Simulation summary

compound  symmetry  method  result
AlGa2P3  Cm  r2SCAN  theoretical energy band gap 1.8 eV
Co5Ir2Pt3  P3m1  r2SCAN  net magnetic moment μ 1.2 μ_B/atom
Mg4MnSe4Te  I-4  r2SCANh  theoretical energy band gap 3.2 eV
C23H25NO4  P-1  PET-MAD-S 1.6+D3(BJ) (machine-learned potential)  wavenumber of the lowest-lying optical phonon at the Brillouin zone centre (negative if imaginary) 39.31 cm⁻¹